Computed values

[DFT-r2SCAN] trigonal Mg₃As₂: lowest optical-branch frequency at the BZ center (negative for an imaginary mode) = 113.1 1/cm
[PBE+D3(BJ)] 2H-SnS2 (P-3m1), at 3 GPa: lowest optical-branch frequency at the BZ center (negative for an imaginary mode) = 209.3 1/cm, orientationally averaged electronic relative permittivity ε_r,∞ = 9.389 [experiment: SnS2 (P-3m1) at ambient pressure: electronic permittivity = 7.6 (in the basal plane, infrared reflectivity)]
[PET-MAD-S 1.6 (machine-learned potential)] hcp Au (#194): lowest optical-branch frequency at the BZ center (negative for an imaginary mode) = 39.14 1/cm
[PET-OMat-S (machine-learned potential)] W₂TiIrO₈ (#35) (remark: doubtful: it relaxed to a cell whose proportions differ from the given one's by over 8%): lowest optical-branch frequency at the BZ center (negative for an imaginary mode) = 131.9 1/cm